First-principles data

formula, symmetry, case, method, remark, result
aqueous cleavage of the Ti-N bond of Ti(OOH)(OH)2-NHTi(OH)3 (a cluster model of titanium nitride in peroxide) by HO2⁻ (keeping its O-O bond), -, "pathway other than the lowest located, new ligand first coordinates at the metal center, 3 additional waters treated explicitly, 1 molar etchant", ωB97M-V/SMD//B3LYP-D4, "this method missed its lab check; the metal has fewer neighbors than in many solids, so may react far more easily than its film; the metal may hold too few waters; ωB97M-V's barriers on metals are below measured ones; forms with a further bridge, which can be much lower, were left out", Gibbs free energy barrier at 25 °C (largest rise from the reactants or any preceding minimum) 36.7 kJ/mol
carbon, Fd-3m, "arsenic–vacancy pair (V_C–As_C), μ_tot(q = 0) = 1 μB, μ_tot(q = -1) = 0 μB", HISS, such values missed their lab check, "vertical emission energy for radiative electron capture at charge state 0 4.38 eV; optical ionization energy (vertical) for electron detrapping from charge -1 4.57 eV; vertical transition energy for radiative hole capture, initial charge state -1 1.45 eV; vertical optical ionization energy, hole to the valence band, initial charge state 0 1.64 eV"
pristine Ta(110), -, "N atom (bonded to 2 C and Hf) of intact adsorbed HfCp(NMe2)3, at a coverage of 0.81/nm²", RPBE ΔSCF on r²SCAN+rVV10 geometries, "its lab check passed, but had no case like this; partly dissociated, with a bond stretched by over 18%; the hole is probably overscreened in this small cell; a charge-transfer final state, so the main line may lie higher", "EB(N 1s) (EF = 0, calibrated to one experimental line) 398.25 eV"
rutile-structured SnO2(110) after surface fluorination to 9.3 F/nm², -, "reaction Sn* + THF(g) → Sn(THF)* at a top Sn atom (originally bonded to 5 O and 1 F), 1.29 nm² slab cell", rev-vdW-DF2//r²SCAN+rVV10, not checked against measurements; a state may be metastable; sensitive to the slab's thickness, ΔE_uptake of the ligand 0.62 eV
2×1-reconstructed Si(100) surface with each dimer atom capped by a single hydrogen atom, -, "reaction Si-H* + SiH3Me → Si-SiH2Me* + H2 (ligand exchange on a hydrogen-ended surface), A_cell = 1.18 nm²", rev-vdW-DF2//r²SCAN+rVV10, not checked against measurements; a state may be no true minimum, pre-desorption reaction energy E_rxn (vs. separated reactants) -0.33 eV; energy change on desorption of the product molecule (adsorbed → gas) 0.05 eV
clean Al(111) + 21.8 F/nm², -, "recoil ejection of F from the surface, PKA: outermost F with 2 F–Al bonds to the surface, direction: outward normal, cell: 0.83 nm², temperature: 0 K", RPBE on r²SCAN geometries, the same calculation in r2SCAN missed its lab check on differences between elements' cohesive energies, "unrelaxed binding energy of F (cost of removal as a neutral atom, all atoms fixed) 7.31 eV"
amorphous ternary oxide containing indium and gallium in a mole ratio of 2 to 1, -, "Ga atom (neighbours O at 1.83, 1.85 and 1.87 Å; nearest metal In at 3.09 Å; 1.83 Å from the defect) with the most spin in its sphere at an O vacancy (charge +1; the missing O was bonded to 2 In and 1 Ga; nearest metals Ga at 1.8 Å, In at 2.1 Å, In at 2.3 Å, In at 3.2 Å and Ga at 3.3 Å)", HSE06 on r²SCAN geometries, a learned potential made the glass; the structure isn't a minimum in HSE06; it may ionize in a larger cell; this form is never the stable one in HSE06, s-like net spin within the atom's PAW radius 0.079 electrons; p-electron spin moment of the atom within its PAW sphere 0.064 electrons; d component of the site-projected spin magnetisation (PAW sphere) 0.012 electrons
α-cristobalite SiO2(101) surface with 4.9 single silanol groups per nm², -, "band of the antisymmetric C-H stretch of CH3 bonded to Ga (4 modes per cell) at the reacting site after the step O-SiMe3* + GaMe3 → O-GaMe2* + SiMe4 (earlier: SiMe3(NMe2) binds at O-H and loses NMe2 as HNMe2), 1.6 nm² per periodic cell", PBEsol, "not checked against measurements; the product may have lower forms; rough, from few k-points", in-plane infrared intensity Ix + Iy per cell 15 km/mol